DFT results

| compound | symmetry | system | functional | remark | volume [Å³ per atom] |
|---|---|---|---|---|---|
| TaxCr1−xSi2 (x = 0.722) | P6_222 | disordered solid solution | r²SCAN | - | 14 |
| PtxIr1−xS2 (x = 0.857) | P-3m1 | disordered solid solution | r²SCAN+rVV10 | - | 18 |
| WFeB | I4/mcm | disordered solid solution | r²SCAN | The cell didn't keep the structure that is given, since the atoms of one kind of site moved 0.18 Å together, so its values are those of a distorted form | 11 |
| Nb8PtS20 | C2/m | - | r²SCAN+rVV10 | - | 20 |
| InN1−xAsx (x = 0.021) | P6_3mc | disordered solid solution | r²SCAN | - | 16 |
| SnAsTe3 | R3m | - | r²SCAN+rVV10 | - | 30 |
| Au1−xAlx (x = 0.254) | Fm-3m | disordered solid solution | r²SCAN | The cell didn't keep the structure that is given, since its atoms lie 0.47 Å (rms) from their sites, so its values are those of a distorted form | 17 |
| IrCa3 | Cmcm | - | r²SCAN+rVV10 | - | 29 |
| IrPSeS3 | C2/m | - | r²SCAN+rVV10 | - | 21 |
| BaMo0.75Zr0.25O3 | P4/mmm | random alloy | r²SCAN+U | - | 14 |
| BaPdAl | P4/nmm | - | r²SCAN+rVV10 | - | 27 |
| GaIrCaSr | R3m | - | r²SCAN+rVV10 | - | 30 |
| GaP1−xAsx (x = 0.25) | P6_3mc | disordered solid solution | r²SCAN | - | 21 |
| ScTl4Br7 | C2/m | - | r²SCAN+rVV10 | - | 33 |
| CaAl0.4Ga3.6O7 | C2/c | disordered solid solution | r²SCAN | - | 13 |
| BeAg2GeSe4 | I-4 | - | r²SCAN | - | 23 |